{"formula": "LaAgCdAs2", "sg": "P3m1", "xc": "r²SCAN, of the electrons alone, at long wavelengths", "birefringence": 0.079, "refractive index": 3.840}
{"formula": "Ti6Na2O13", "sg": "C2/m, monoclinic", "xc": "HSE06, of the electrons alone, at long wavelengths", "birefringence": 0.228, "refractive index": 2.073}
{"formula": "Hg3Te2O4F4", "sg": "P-1, triclinic", "xc": "HSE06, of the electrons alone, at long wavelengths", "birefringence": 0.237, "refractive index": 1.739}
{"formula": "LuTlS2", "sg": "R-3m, rhombohedral", "xc": "r²SCAN, of the electrons alone", "birefringence": 0.138, "refractive index": 2.615}
{"formula": "beta-BaZrP2O8", "xc": "r²SCAN, of the electrons alone, at long wavelengths", "birefringence": 0.001, "refractive index": 1.716}
{"formula": "HgTl3Br5", "sg": "I4/mcm, tetragonal", "xc": "r²SCAN, of the electrons alone", "birefringence": 0.002, "refractive index": 2.298}
{"formula": "HfNF", "sg": "Pmmn, orthorhombic", "xc": "r²SCAN, of the electrons alone, at long wavelengths", "birefringence": 0.770, "refractive index": 2.256}
{"formula": "Ga2S3", "sg": "C2, monoclinic", "xc": "r²SCAN, of the electrons alone", "birefringence": 0.050, "refractive index": 2.398, "experimental value": "Ga2S3 (β, monoclinic, Cc): size of the birefringence = 0.0239 (single crystal)"}
{"formula": "ScKS2", "sg": "R-3m, rhombohedral", "xc": "r²SCAN, of the electrons alone, at long wavelengths", "birefringence": 0.365, "refractive index": 2.268}
{"formula": "BiInTe3", "sg": "R3m", "xc": "r²SCAN, of the electrons alone, at long wavelengths", "birefringence": 0.365, "refractive index": 3.571}
{"formula": "ScTeCl", "sg": "Cmcm, orthorhombic", "xc": "r²SCAN, of the electrons alone, at long wavelengths", "birefringence": 1.009, "refractive index": 2.690}
{"formula": "KSbP2O8", "sg": "R-3, rhombohedral", "xc": "r²SCAN, of the electrons alone, at long wavelengths", "birefringence": 0.015, "refractive index": 1.648}